According to r2SCAN on HSE06 geometries, arsenic on the silicon site adjacent to beryllium on the silicon site (As_Si–Be_Si) in 4H-carborundum in No. 186 (4H polytype, charge 0, spin 1/2, on the hexagonal site of Si and the quasi-cubic site of Si, about C1 symmetry, nucleus: C with 3 Si at 1.86 Å, with the most spin) (remark: in a test radical the isotropic part was over 25% off the all-electron value) has an A_iso(¹³C) of 106 MHz and an anisotropic ¹³C HFC A_aniso (A∥ = A_iso + 2A_aniso) of 51.6 MHz. At the DFT-HSE06 level, substitutional beryllium adjacent to substitutional nitrogen (Be_C–N_C) in diamond (carbon) (charge +1, spin 1, about C3v symmetry, nucleus: C with 4 C at 1.54 Å, 3.8 Å from the atom with the most spin, mean of 6 alike) shows an A_iso(¹³C) of 1.06 MHz, an anisotropic ¹³C HFC A_aniso (A∥ = A_iso + 2A_aniso) of 0.82 MHz, a Voronoi atomic spin population ρ of 0.009 electrons, an atomic s spin population ρs (PAW sphere) of 0.001 electrons and a local p-channel spin population (PAW-sphere projection) of 0.007 electrons. At the r2SCAN on HSE06 geometries level, C on O's site next to N on O's site in monoclinic ZrO2 in P21/c (charge +2, spin 1/2, on the O site with 3 Zr at a mean 2.09 Å and the O site with 3 Zr at a mean 2.09 Å, about C1 symmetry, nucleus: C with 1 N at 1.23 Å and 2 Zr at 2.29 to 2.41 Å, part of the defect and with the most spin) (remark: in a test radical the isotropic part was over 25% off the all-electron value) shows an A_iso(¹³C) of 39.8 MHz and an anisotropic ¹³C HFC A_aniso (A∥ = A_iso + 2A_aniso) of 37.9 MHz. At the PBEsol on HSE06 geometries level, carbon on the oxygen site adjacent to silicon on the hafnium site (C_O–Si_Hf) in m-hafnium(IV) oxide (charge -1, spin 1/2, on the O site with 4 Hf at a mean 2.20 Å, about C1 symmetry, nucleus: C with 1 Si at 1.85 Å and 3 Hf at 2.33 to 2.51 Å, part of the defect and with the most spin) (remark: this charge is never the stable one) shows an A_iso(¹³C) of 46.5 MHz, an anisotropic ¹³C HFC A_aniso (A∥ = A_iso + 2A_aniso) of 54.5 MHz and a Voronoi atomic spin population ρ of 0.659 electrons.